Computed values

| Crystal | Space group | Theory | Formation energy [eV atom⁻¹] |
|---|---|---|---|
| kyawthuite (bismuth antimonate) | C2/c | revPBE+D3 | -1.36 |